| formula | symmetry | system | theory | remark | result |
|---|---|---|---|---|---|
| Co3SiTi2 | P6_3/mmc | - | r2SCAN meta-GGA | - | percent change of axes for 1 percent of volume (a) 0.32; percent change of axes for 1 percent of volume (c) 0.35 |
| MgMn2O6Zn | R3 | at 600 K | r2SCAN+U | - | median free path (heat carriers) 33 nm; median speed (heat carriers) 4.2 km/s; median lifetime (heat carriers) 6.6 ps |
| Mg4SnSi | R-3m | - | HSE06 hybrid DFT | - | electronic permittivity 14.3; refractive index 3.78; birefringence 0.013; reflectance below the gap 0.338; electronic polarisability 27.4 Å³ per formula unit |
| MnNbO6Sr2 | I4/m | - | r2SCAN+U | has imaginary modes | most imaginary phonon frequency -285 cm-1; highest phonon frequency 830 cm-1 |